At the HSE06 on r2SCAN geometries level, 3C-SiC (F-43m) with Te on 6.25% of the Si sites (3.0×10²¹ cm⁻³) (periodic array of neutral dopants, at the undoped r2SCAN lattice, no spin-orbit coupling) (remark: not checked against measurements) shows an electron Fermi energy (E_F − E_c) from the unperturbed host band structure at the same carrier concentration of 1.439 eV and a N(E_F) of the undoped host with rigid bands filled to the same electron concentration of 7.9e+21 per eV per cm³.

At the HSE06 on r2SCAN geometries level, InGaZnO₄ in the R3m structure with 11.1% Ge occupancy of the Zn positions (dopant density 1.4×10²¹ cm⁻³) (crystal with Ga and Zn in separate layers, periodic array of neutral dopants, at the undoped r2SCAN lattice, no spin-orbit coupling) (remark: not checked against measurements) shows an ε_F − ε_c for the undoped host with a jellium background at matched electron concentration of 2.001 eV.

According to HSE06 on r2SCAN geometries, Ge:Te (Fd-3m, [Te] = 6.8×10²⁰ cm⁻³, 1.56% of Ge sites) (periodic array of neutral dopants, at the undoped r2SCAN lattice, no spin-orbit coupling, conduction band edge taken at L) (remark: not checked against measurements) has an electron Fermi energy (E_F − E_c) from the unperturbed host band structure at the same carrier concentration of 0.520 eV and a N(E_F) of the undoped host with rigid bands filled to the same electron concentration of 7.2e+21 per eV per cm³.

According to LAK on r2SCAN geometries, F-43m InAs containing 5.6×10²⁰ cm⁻³ of Si_In defects (3.12% of In sites) (periodic array of neutral dopants, at the undoped r2SCAN+rVV10 lattice, no spin-orbit coupling) (remark: not checked against measurements; the Fermi level is uncertain; the sampled k-points may miss some valleys) has an electron Fermi energy referenced to the conduction band edge of 1.185 eV.

According to LAK on r2SCAN geometries, InAs (F-43m) with Si on 6.25% of the In sites (1.1×10²¹ cm⁻³) (periodic array of neutral dopants, at the undoped r2SCAN+rVV10 lattice, no spin-orbit coupling) (remark: not checked against measurements; the sampled k-points may miss some valleys) has an ε_F − ε_c for the undoped host with a jellium background at matched electron concentration of 1.318 eV.

According to r2SCAN, F-43m InAs containing 2.8×10²⁰ cm⁻³ of Se_As defects (1.56% of As sites) (periodic array of neutral dopants, at the undoped r2SCAN+rVV10 lattice, no spin-orbit coupling) (remark: not checked against measurements; the sampled k-points may miss some valleys) has an ε_F − ε_c for the undoped host with a jellium background at matched electron concentration of 1.201 eV.

According to LAK on r2SCAN geometries, 3C-SiC (F-43m) with P on 1.56% of the C sites (7.6×10²⁰ cm⁻³) (periodic array of neutral dopants, at the undoped r2SCAN lattice, no spin-orbit coupling) (remark: not checked against measurements) has an electron Fermi energy referenced to the conduction band edge of 0.385 eV.

At the LAK on r2SCAN geometries level, InGaZnO₄ in the R3m structure with 2.78% F occupancy of the O positions (dopant density 1.4×10²¹ cm⁻³) (crystal with Ga and Zn in separate layers, periodic array of neutral dopants, site beside 1 Ga and 3 Zn, at the undoped r2SCAN lattice, site symmetry m, no spin-orbit coupling) (remark: not checked against measurements; another form is close in energy, and other methods may prefer it) shows an ε_F − ε_c for the undoped host with a jellium background at matched electron concentration of 1.312 eV.

At the TASK on r2SCAN geometries level, 3C-SiC (F-43m) with As on 3.7% of the Si sites (1.8×10²¹ cm⁻³) (periodic array of neutral dopants, at the undoped r2SCAN lattice, no spin-orbit coupling) (remark: not checked against measurements) shows an ε_F − ε_c for the undoped host with a jellium background at matched electron concentration of 0.766 eV.

According to r2SCAN, Si:Sb (Fd-3m, 3.12 at.% substitutional, N_Sb = 1.5×10²¹ cm⁻³) (periodic array of neutral dopants, at the undoped r2SCAN lattice, no spin-orbit coupling) (remark: not checked against measurements) has an electron Fermi energy referenced to the conduction band edge of 0.359 eV.

At the r2SCAN level, InGaZnO₄ in the R3m structure with 25% Ge occupancy of the In positions (dopant density 3.1×10²¹ cm⁻³) (crystal with Ga and Zn in separate layers, periodic array of neutral dopants, at the undoped r2SCAN lattice, no spin-orbit coupling) (remark: not checked against measurements) shows an electron Fermi energy referenced to the conduction band edge of 2.005 eV.

According to r2SCAN, F-43m InAs containing 2.8×10²⁰ cm⁻³ of Te_As defects (1.56% of As sites) (periodic array of neutral dopants, at the undoped r2SCAN+rVV10 lattice, no spin-orbit coupling) (remark: not checked against measurements; the sampled k-points may miss some valleys) has an ε_F − ε_c for the undoped host with a jellium background at matched electron concentration of 1.201 eV.

At the r2SCAN level, F-43m GaAs containing 8.1×10²⁰ cm⁻³ of Te_As defects (3.7% of As sites) (periodic array of neutral dopants, at the undoped r2SCAN lattice, no spin-orbit coupling) (remark: not checked against measurements) shows an electron Fermi energy (E_F − E_c) from the unperturbed host band structure at the same carrier concentration of 0.783 eV and a N(E_F) of the undoped host with rigid bands filled to the same electron concentration of 3.8e+21 per eV per cm³.

According to HSE06 on r2SCAN geometries, InGaZnO₄ in the R3m structure with 11.1% W occupancy of the Ga positions (dopant density 1.4×10²¹ cm⁻³) (crystal with Ga and Zn in separate layers, periodic array of neutral dopants, at the undoped r2SCAN lattice, site symmetry m, no spin-orbit coupling) (remark: not checked against measurements; another form is close in energy, and other methods may prefer it) has an ε_F − ε_c for the undoped host with a jellium background at matched electron concentration of 1.374 eV.

At the TASK on r2SCAN geometries level, InGaZnO₄ in the R3m structure with 11.1% Ge occupancy of the In positions (dopant density 1.4×10²¹ cm⁻³) (crystal with Ga and Zn in separate layers, periodic array of neutral dopants, at the undoped r2SCAN lattice, no spin-orbit coupling) (remark: not checked against measurements) shows an electron Fermi energy referenced to the conduction band edge of 1.252 eV.

According to TASK on r2SCAN geometries, F-43m SiGe containing 2.2×10²⁰ cm⁻³ of P_Ge defects (0.926% of Ge sites) (ordered alloy, periodic array of neutral dopants, at the undoped r2SCAN lattice, no spin-orbit coupling) (remark: not checked against measurements) has an electron Fermi energy (E_F − E_c) from the unperturbed host band structure at the same carrier concentration of 0.104 eV and a N(E_F) of the undoped host with rigid bands filled to the same electron concentration of 3.1e+21 per eV per cm³.

At the r2SCAN level, F-43m GaAs containing 3.4×10²⁰ cm⁻³ of Se_As defects (1.56% of As sites) (periodic array of neutral dopants, at the undoped r2SCAN lattice, no spin-orbit coupling) (remark: not checked against measurements) shows an electron Fermi energy (E_F − E_c) from the unperturbed host band structure at the same carrier concentration of 0.624 eV and a N(E_F) of the undoped host with rigid bands filled to the same electron concentration of 2.4e+21 per eV per cm³.

According to TASK on r2SCAN geometries, GaN:Te (P6₃mc) with [Te] = 6.1×10²⁰ cm⁻³ (1.39% of N sites) (periodic array of neutral dopants, at the undoped r2SCAN lattice, no spin-orbit coupling) (remark: not checked against measurements) has an electron Fermi energy (E_F − E_c) from the unperturbed host band structure at the same carrier concentration of 0.943 eV and a N(E_F) of the undoped host with rigid bands filled to the same electron concentration of 1.3e+21 per eV per cm³.

According to LAK on r2SCAN geometries, Ge:P (Fd-3m, [P] = 8.1×10²⁰ cm⁻³, 1.85% of Ge sites) (periodic array of neutral dopants, at the undoped r2SCAN lattice, no spin-orbit coupling, conduction band edge taken at L) (remark: not checked against measurements; the sampled k-points may miss some valleys) has an ε_F − ε_c for the undoped host with a jellium background at matched electron concentration of 0.397 eV.

According to HSE06 on r2SCAN geometries, Ge:As (Fd-3m, [As] = 3.4×10²⁰ cm⁻³, 0.781% of Ge sites) (periodic array of neutral dopants, at the undoped r2SCAN lattice, no spin-orbit coupling, conduction band edge taken at L) (remark: not checked against measurements; the sampled k-points may miss some valleys) has an ε_F − ε_c for the undoped host with a jellium background at matched electron concentration of 0.295 eV.

According to r2SCAN, InAs (F-43m) with Te on 6.25% of the As sites (1.1×10²¹ cm⁻³) (periodic array of neutral dopants, at the undoped r2SCAN+rVV10 lattice, no spin-orbit coupling) (remark: not checked against measurements; the sampled k-points may miss some valleys) has an ε_F − ε_c for the undoped host with a jellium background at matched electron concentration of 1.451 eV.

According to r2SCAN, β-Ga2O3 (C2/m) with H on 1.67% of the O sites (9.5×10²⁰ cm⁻³) (periodic array of neutral dopants, site beside 3 Ga (1 of them tetrahedral), at the undoped r2SCAN lattice, site symmetry m, no spin-orbit coupling) (remark: not checked against measurements; another form is close in energy, and other methods may prefer it; the Fermi level is uncertain) has an electron Fermi energy referenced to the conduction band edge of 0.859 eV.

At the r2SCAN level, β-phase Ga₂O₃ (C2/m) doped on Ga sites to Ge/(Ge + Ga) = 1.67 at.% (6.3×10²⁰ Ge atoms/cm³) (periodic array of neutral dopants, site beside 4 O, at the undoped r2SCAN lattice, site symmetry m, no spin-orbit coupling) (remark: not checked against measurements; another form is close in energy, and other methods may prefer it) shows an ε_F − ε_c for the undoped host with a jellium background at matched electron concentration of 0.840 eV.

According to r2SCAN, crystalline InGaZnO₄ (R3m) containing 7.7×10²⁰ cm⁻³ of substitutional Ge on 6.25% of the In positions (crystal with Ga and Zn in separate layers, periodic array of neutral dopants, at the undoped r2SCAN lattice, no spin-orbit coupling) (remark: not checked against measurements) has an electron Fermi energy (E_F − E_c) from the unperturbed host band structure at the same carrier concentration of 1.000 eV and a N(E_F) of the undoped host with rigid bands filled to the same electron concentration of 1.5e+21 per eV per cm³.